First-principles data

Q: What does r²SCAN+rVV10 give for Ge(111) terminated with 1 ML H (one per top Ge atom) and carrying an extra 6.4 H/nm² (1.25 nm² supercell) (remark: a rebuilt layer, which a real surface needn't reach; from a provisional projection)?
A: The mean ICOHP in the starting surface of the germanium–germanium back bonds that remain intact, surface Ge subsequently bonded to 1 added H is -5.28 eV and the ⟨ICOHP⟩ of intact Ge–Ge backbonds, after modification, surface Ge with 1 added H is -5.37 eV.